DFT results

kroehnkite Na₂Cu(SO₄)₂·2H₂O by r²SCAN => C46 2.2 GPa
K₃Cu₃Ta₂S₈ (C2/c, no. 15) by r²SCAN+rVV10 => C11 38.3 GPa, C12 11.4 GPa, C13 8.1 GPa, C22 88.6 GPa, C23 11.7 GPa, C33 30.8 GPa